Simulation summary

Calculations on AgRhPbS$_4$ (Imma) with PET-OMAD-S (machine-learned potential) yield a bulk modulus of 73 GPa.

With MACE-MPA-0 (machine-learned potential), we obtain for SrPdP (P$\bar{6}$m2) a bulk modulus of 76 GPa.

With PBEsol, we obtain for B2 VRu (Pm-3m) a bulk modulus of 277 GPa.

With PET-OMat-S (machine-learned potential), we obtain for TaZnNi (P6$_3$/mmc) a bulk modulus of 176 GPa.

With PET-MAD-S 1.6 (machine-learned potential), we obtain for TiRh$_2$Sn (I4/mmm) a bulk modulus of 174 GPa.

Calculations on MoPt$_5$ (Cmmm) with PBEsol yield a bulk modulus of 289 GPa.

With PBEsol, we obtain for KScTe2 (R-3m) a bulk modulus of 33 GPa.

Calculations on MgCd$_2$Zn$_2$Se$_5$ (Imm2) with PET-OMat-S (machine-learned potential) yield a bulk modulus of 48 GPa.